First-principles data

According to HSE06 on r2SCAN geometries, an O atom (bonded to 1 In and 2 Ga; 2.70 Å from the defect) at interstitial H (charge +1; as a hydroxyl; nearest metals Ga at 2.4 Å, Ga at 2.5 Å, Ga at 2.7 Å, Ga at 2.7 Å and In at 3.5 Å) in amorphous In-Ga-O with In:Ga = 1:5 (remark: such values missed their lab check; a learned potential made the glass; includes a lasting rearrangement of the glass) has a NQCC C_Q for ¹⁷O of 5.24 MHz.
According to ωB97X-D3(BJ), the product complex of the gas-phase ligand exchange Mo(CH2CHCH2)Cp(CO)2 + SiH2Cl2 → MoHCp(CO)2 + SiHCl2CH2CHCH2 (singlet) has a Si–C distance (bond formed in the reaction) of 1.87 Å and a Si-C MBO (bond formed on reaction) of 1.10.
At the RPBE//r2SCAN+rVV10 level, the etch step (*Si)SiF3 + HCl(g) → *SiH + SiClF3(g) (HCl breaking the last Si-Si back bond; once the site has reacted with 2 HF) on (110) surface of silicon with every outermost atom terminated by a single hydrogen atom (simulation box with 1.25 nm² in-plane area) (remark: not checked against measurements; may include the relief of strain in an etched pit) shows an overall reaction energy (isolated reactants to isolated products) of -2.81 eV, a final-state energy relative to the separated reactants (products still adsorbed) of -2.59 eV and a desorption energy of the gas-phase product of -0.22 eV.
According to PBEsol on HSE06 geometries, In on Hf's site next to Lu on Hf's site in monoclinic HfO2 [P21/c] (charge -1, spin 1/2, about C1 symmetry, nucleus: O with 3 Hf at 2.05 to 2.15 Å, 2.65 Å from the atom with the most spin) (remark: this charge is never the stable one) has an a_iso(¹⁷O) of -9.52 MHz, a ¹⁷O anisotropic hfi parameter (A∥ − a)/2 of -17.6 MHz, an e²qQ/h for ¹⁷O of -1.71 MHz and a net spin within the atom's Voronoi cell of 0.113 electrons.
At the G0W0@ωB97X-D3(BJ)//ωB97X-D3(BJ) level, gaseous HOI (name: hypoiodous acid) (remark: not checked against measurements) shows a binding energy of occupied level 6, counted from the highest, with levels of like energy grouped of 22.0 eV and a binding energy of occupied level 7, counted from the highest, with levels of like energy grouped of 31.6 eV.
According to r²SCAN, a Ga atom (bonded to 4 O; 3.48 Å from the defect) at an O vacancy with one H 3.9 Å away (charge +1; as H on metal; the missing O was bonded to 3 Ga; the metals nearest to the vacant site are Ga at 1.8 Å, Ga at 2.1 Å, Ga at 2.4 Å, Ga at 2.9 Å and Ga at 3.2 Å) in amorphous Ga-Zn-O with Ga:Zn = 5:1 (remark: not checked against measurements; a learned potential made the glass; without the cell's charged background, about 0.2 eV higher per unit of positive charge; with the core hole its sign may differ) has a Ga 1s binding energy shift in the initial-state approximation, relative to the Ga mean in the pristine film of 0.12 eV and an initial-state Ga 1s core-level binding energy shift relative to the same atom in the defect-free structure of 0.04 eV.
At the r2SCAN+rVV10 level, the RhAl/Ga0.67Sc0.33N/RhAl stack in short circuit ((0001)-oriented wurtzite film, Rh-terminated (001) electrodes) (8 cation planes thick, ordered alloy with zigzag chains of the rarer cation, CsCl-type RhAl strained to fit the film, abrupt single-domain model, at the interface that the polarization points toward) (remark: not checked against measurements) shows a number of contacts from film Sc to electrode Rh, normalized by interface area of 14.1 per nm², a shortest Sc(film)–Rh(electrode) distance of 2.62 Å, an average Sc(film)–Rh(electrode) contact distance of 3.08 Å, a number of contacts from film Sc to electrode Al, normalized by interface area of 1.2 per nm², a shortest Sc(film)–Al(electrode) distance of 3.49 Å and an average Sc(film)–Al(electrode) contact distance of 3.49 Å.
According to RPBE//rev-vdW-DF2, the bond scission step SiH2I2* → SiHI2* + H* on the Ni/Si-terminated (111) facet of NiSi at an initial coverage of 6.9 Cl* per nm² (slab area 1.16 × 10⁻¹⁴ cm² per cell) (remark: the layer rearranges into a higher form than its reference, and a lower one may exist) has a reverse reaction barrier with respect to separately adsorbed products of 0.53 eV.